Computed values

At the SevenNet-l3i5 (machine-learned potential) level, BaScAl (P4/nmm) (remark: doubtful: it relaxed to a cell whose proportions differ from the given one's by over 8%) shows a softest optical mode frequency at q = 0 (negative if unstable) of 46.27 1/cm.
At the MS-PBEl level, aluminum monotelluride (AlTe) (Fm-3m) (-1.5% uniaxial strain parallel to [001]) shows a theoretical VBM–CBM gap of 0.00 eV.
According to DFT-HSE06, Sc<sub>6</sub>CuAuIn<sub>4</sub> (I4/mmm) (-1.5% (001) biaxial strain) has a DOS near E<sub>F</sub> (about ±0.4 eV) of 0.521 states/eV per atom, an energy difference ΔE with respect to the unstrained lattice of 2.811 meV per atom and a mean in-plane stress σ<sub>∥</sub> (positive = tensile) of -1.291 GPa.
At the vdW-DF-cx level, CaPdAl<sub>6</sub> (P4/mmm) (-2.4% (001) biaxial strain) shows a volume of 18.8 Å^3/atom.
According to DFT-PBEsol, Si6GeC5 (P31m) has a theoretical minimum vertical band gap of 1.401 eV.
According to DFT-PBEsol, Heusler ScPd2Sn (Fm-3m) has a DOS near E<sub>F</sub> (about ±0.2 eV) of 0.479 states/eV per atom, an average Fermi velocity of 4.972 10⁵ m/s, a direction-averaged Drude plasma frequency of 4.357 eV and a bulk resistivity × MFP, directional mean of 14.15 10⁻¹⁶ Ω m².
At the DFT-PBEsol level, La<sub>2</sub>BiSb<sub>2</sub> (Immm) (remark: without LO-TO splitting) shows an ω<sub>max</sub>(Γ) of 147 1/cm.
At the SG4 level, CdSc<sub>2</sub>Ag (P4/mmm) (in the CdY<sub>2</sub>Ag lattice) shows a theoretical VBM–CBM gap of 0.00 eV.